First-principles data

At the r2SCAN+rVV10 level, RbHg3Br7 (space group C2/m, No. 12) shows a calculated SOC-corrected minimum direct gap of 2.14 eV.

At the r2SCAN+rVV10 level, C4H12Br4PtS2 (space group P2_1/c, No. 14) shows a calculated SOC-corrected minimum direct gap of 1.91 eV.

At the r2SCAN+rVV10 level, SrYAuTe2Se (space group Cmcm, No. 63) shows a calculated SOC-corrected minimum direct gap of 0.94 eV.

At the r2SCAN+rVV10 level, LiBaBiS3 (space group P21/m) shows a calculated SOC-corrected minimum direct gap of 1.56 eV.